Computed values

Crystal; Space group; System; Functional; Remark; Result
Al in place of one Ir atom in the top plane of the stepped Ir(211) surface; -; -; rev-vdW-DF2; -; "perpendicular height of aluminum measured from the outermost atoms of the clean surface 0.03 Å; off-site displacement of Al 0.04 Å; minimum Al–Ir interatomic distance 2.65 Å; net Bader charge of Al 1.57 e; maximum displacement of the host atoms 0.03 Å"
SiO2(101) surface (α-cristobalite) bearing 4.9 OH/nm² as single silanols; -; reaction O-H* + HfCp(NMe2)3 → O-Hf(NMe2)3* + CpH (first ligand exchange), surface cell area 1.63 nm²; ωB97M-V//r2SCAN+rVV10; "r2SCAN+rVV10 missed its lab check on barriers; a higher saddle may lie on the way; includes a rearrangement after desorption"; overall barrier height, largest energy difference between any state and a later, higher one, counting desorption 1.08 eV
wurtzite GaN with 16.7% Gd on the cation sublattice; -; (0001) film, equibiaxial strain +1%, one SQS realization, cell contents Ga40Gd8N48; DFT (LDA); the same calculation in r2SCAN+rVV10 missed its lab check; "optical dielectric constant normal to the c-axis 6.33; ε∞ (E ∥ c) 6.37"
IGZO; P2/m; W dopant on an In site paired with an In vacancy, cation-ordered structure, lowest-energy configuration for each charge state; DFT-r2SCAN; not checked against measurements; "ε(1+/0) − E_v 0.07 eV; rate of change with pressure of E_T − E_V for the (+1/0) level -3 meV/GPa; ∂(E_CBM − ε(+1/0))/∂P 23 meV/GPa"
γ′-AlCu3; -; -; RPBE//rev-vdW-DF2; not checked against measurements; "Gibbs free energy of formation at 200 °C (harmonic approximation) -0.185 eV/atom; Gibbs free energy of formation at 300 °C (harmonic approximation) -0.184 eV/atom; Gibbs free energy of formation at 400 °C (harmonic approximation) -0.184 eV/atom"
amorphous In-Ga-Zn-O (In:Ga:Zn = 5:1:6); -; "In atom (bonded to 6 O; 3.51 Å from the defect) at interstitial H (charge -1; as a hydroxyl; nearest metals Zn at 2.4 Å, Zn at 2.5 Å, In at 2.6 Å, In at 2.6 Å and In at 3.1 Å)"; HSE06 on r2SCAN geometries; "such values missed their lab check, which had only other elements; a learned potential made the glass; it may ionize in a larger cell; metals trap two of the electrons, and in HSE06 such forms are almost never as stable as charge +1; includes a lasting rearrangement of the glass"; quadrupole coupling constant C_Q of ¹¹⁵In 172 MHz
gas-phase reaction Ti(NEtMe)(OMe)3 → Ti(OMe)3 + NEtMe; -; -; a collision-limit estimate on PBE0-D3(BJ); not checked against measurements; "log10 of an upper bound on the high-pressure rate constant in s⁻¹ at 200 °C -9.2; log10 of an upper bound on the high-pressure rate constant in s⁻¹ at 300 °C -3.9; log10 of an upper bound on the high-pressure rate constant in s⁻¹ at 400 °C -0.1"
gaseous TiCl4; -; name: titanium tetrachloride; ωB97M-V//ωB97X-D3(BJ); -; "energy of the optimised cation relative to the vertically ionised molecule -0.53 eV; E(anion, optimized) − E(anion, neutral geometry) -0.57 eV"
gaseous MgI; -; name: magnesium monoiodide; binary-encounter-Bethe (BEB) theory on Hartree-Fock orbitals with an ωB97M-V threshold; not checked against measurements; "total ionisation cross section σ_ion for 50 eV electrons 9.46 Å²; total ionisation cross section σ_ion for 70 eV electrons 8.89 Å²; total ionisation cross section σ_ion for 100 eV electrons 7.83 Å²; total ionisation cross section σ_ion for 200 eV electrons 5.42 Å²; total ionisation cross section σ_ion for 500 eV electrons 2.87 Å²; total ionisation cross section σ_ion for 1000 eV electrons 1.67 Å²"
the gas-phase dissociation AlEtCl → AlCl + C2H5; -; -; r2SCAN-D4//ωB97X-D3(BJ); not checked against measurements; bond dissociation energy at 0 K 1.34 eV
W on In's site with added H near the interface of amorphous Al2O3 on amorphous In3GaZn2O8; -; 2.5 Å into the amorphous In3GaZn2O8 from interface 1; DFT-HSE06; "one site in one model; its depth differs with its charge"; total spin moment in charge state +4 0.00 Bohr magnetons
amorphous organosilicate dielectric (SiCOH) averaging 0.67 methyl groups per silicon atom (simulated as Si27C18O45H54); -; reaction Si-CH3 + HBr → Si-Br + CH4 of one molecule with one Si-CH3 bond, cleavage product of one typical scissile bond (1.85 Å), from attack at Si bearing 3 O and 1 C, leaving-group C attached to 3 H and 1 Si at 108°, 112° and 113° to the original bond; r2SCAN+rVV10; the glass is a bond-switching model; Si–Br_mol distance at the attacked Si 2.21 Å